Simulation summary

a Si vacancy near the interface of SiO2 on Si(111), 0.7 Å into the Si from interface 2, at a site bonded to 1 O + 3 Si; r2SCAN (remark: one site in one model; a lower electronic state wasn't relaxed; a nearby site is lower; a lower state of another sort isn't counted; the defect moves or rebonds away from this site; not converged with the cell's size; the same calculation in HSE06 missed its lab check); effective correlation energy U for defect charge q = +1 -0.95 eV